First-principles data

orthorhombic Cd$_{2}$Zn$_{2}$SSe$_{3}$ [Amm2], Cd-site Ga (Ga$_{Cd}$), site fraction 1/8 by r2SCAN → calculated widest gap near the Fermi level 1.191 eV, calculated gap between filled and empty levels 0.000 eV
monoclinic Ta$_{4}$NbN$_{5}$ [Cm], Ta-site Hf (Hf$_{Ta}$) (site 3 of 4), site fraction 1/12 by HSE06 → density of states within about 0.4 eV of the Fermi level 0.188 states/eV per atom
HfPd14Al [P4/mmm], neutral C interstitial, 32-atom cell, from the pure elements by r2SCAN → formation energy 0.7 eV
monoclinic Ga$_{4}$Ge$_{4}$Te$_{3}$S [Pm] by rev-vdW-DF2 (remark: doubtful: the gap is so narrow that the bands may be inverted) → mean electron effective mass 0.11 electron masses
orthorhombic Sn$_{3}$Ge$_{8}$Si [Pmm2], neutral Sn monovacancy (V$_{Sn}$) (next to 4 Ge), 24-atom supercell by N12 → calculated gap between filled and empty levels 0.000 eV
BiTaO4 [P-1], Hf substituting for Bi (site 2 of 2), 1 in 4 by PBEsol (remark: doubtful: the cell isn't fully relaxed) → substitution energy -4.1 eV
monoclinic Cd$_{3}$ZnS$_{3}$Se (010) surface [Cm], 6.1 Å thick film by HSE06 → mean distance to the nearest neighbour 2.418 Å, distance between the film's outermost nuclei 4.578 Å, shortest distance between two atoms 2.265 Å
anatase titanium dioxide (101) surface, 7.0 Å thick film by PBEsol → electron affinity 4.8 eV [expt.: TiO2 (anatase, I41/amd): electron affinity = 4.1 eV (conduction band minimum relative to vacuum)]